Calculated properties

monoclinic Ga2Al3As5 (Cm, #8), (11-20) face, 6.0 Å thick layer; LDA; ionization energy 5.36 eV
orthorhombic V2WGe6 (C222, #21), (001) face, 19.9 Å thick layer; LDA; work function 4.64 eV
monoclinic PdBr2 (C2/c, #15), Te_Br defect, x_Te = 4.17%; PBE+D3(BJ); net spin moment of the cell 1 μB; largest spin moment on one atom 0.310 μB
hexagonal LaYAl6 (P-6m2, #187), (11-20) face, 12.9 Å thick layer; SevenNet-l3i5 (machine-learned potential); surface energy 0.84 J/m2
IrCo2Ni, (100) film, about 10 Å thick ({100} on the underlying tetragonal axes), with Pt for the outermost Co; RPBE; net magnetic moment 1.04 μB/atom
TiMo2 (Fmmm), (010) surface, 9.1 Å film; PBE; surface energy 2.38 J/m2
rhombohedral LiBiSe2 (R-3m, #166); PBE; lattice constant a 4.138 Å; lattice constant c 19.85 Å
zinc-blende AlAs (F-43m, #216), (110) face, 8.1 Å thick layer; PBE; theoretical smallest direct gap 1.670 eV; vs experiment: bulk AlAs (zincblende, F-43m): smallest direct gap 2.95 eV (300 K)
monoclinic InAlN2 (Cm, #8); mBJ; theoretical widest gap near the Fermi level 2.089 eV; theoretical gap between filled and empty levels 2.089 eV; vs experiment: Al0.5In0.5N (alloy, wurtzite, P63mc): optical gap 2.56 eV (film, sputtered on sapphire, degenerate n-type 10^20-10^21 cm-3, Burstein-Moss shifted)
orthorhombic CoB (Pnma, #62), (001) face, 7.8 Å thick layer; PBEsol; work function 5.16 eV
Pb4SnSe5 (R-3m), (010) surface, 6.4 Å film; PBE; work function 4.06 eV
rhombohedral CdHgTe2 (R3m, #160), (11-20) face, 9.2 Å thick layer; LAK (remark: doubtful: it includes the strain energy of another functional's geometry); surface energy 0.20 J/m2
trigonal In2AsSb (P3m1, #156), neutral Sb_In defect (next to 1 As and 3 Sb), 36 atoms per supercell, pure elements as reference; SevenNet-l3i5 (machine-learned potential); formation energy 1.16 eV
3R-WS2 (R3m, #160), 2D sheet, thickness of 2 layers; r2SCAN (remark: doubtful); electron affinity 3.88 eV
GaAl2BN4 (Pm), neutral Ga vacancy, 32-atom cell, from the pure elements; PET-OMat-S (machine-learned potential) (remark: doubtful: it includes the strain energy of another functional's geometry); formation energy 6.18 eV
TaNbN (P3m1), (11-20) surface, 4.6 Å film; AM05; work function 3.04 eV